gaseous Cr(CO)5⁺ (doublet, cation of: pentacarbonylchromium) was studied in ωB97M-V//ωB97X-D3(BJ) (remark: a ground state's spin is unsure), where its ΔEel(doublet → quartet) equals -0.03 eV. gaseous W(CO)2⁻ (doublet, anion of: dicarbonyltungsten) was studied in B2GP-PLYP-D3(BJ)//ωB97X-D3(BJ), where its ΔEel(doublet → quartet) equals 0.29 eV. Within ωB97M-V//ωB97X-D3(BJ), gaseous Mo(NMe2)4⁻ (doublet, anion of: tetrakis(dimethylamido)molybdenum) (remark: the ion is at best metastable) is found to have a ΔEel(doublet → quartet) of 0.23 eV. gaseous MoCp(NH2)⁻ (doublet, anion of: amido(cyclopentadienyl)molybdenum) was studied in r2SCAN-D4//ωB97X-D3(BJ), where its ΔEel(doublet → quartet) equals 0.17 eV. gaseous Zr(OH) (name: hydroxozirconium) was studied in ωB97M-V//ωB97X-D3(BJ), where its ΔEel(doublet → quartet) equals 0.33 eV. Within PBE0-D3(BJ)//ωB97X-D3(BJ), gaseous Fe(CO)4⁺ (doublet, cation of: tetracarbonyliron) (remark: a ground state's spin is unsure) is found to have a ΔEel(doublet → quartet) of 0.14 eV. Within ωB97M-V//ωB97X-D3(BJ), gaseous Fe(CO)3⁻ (doublet, anion of: tricarbonyliron) (remark: a ground state's spin is unsure) is found to have a ΔEel(doublet → quartet) of 0.38 eV. Within r2SCAN-D4//ωB97X-D3(BJ), gaseous RuO(OH) (name: hydroxooxoruthenium) (remark: a ground state's spin is unsure) is found to have a ΔEel(doublet → quartet) of -0.03 eV.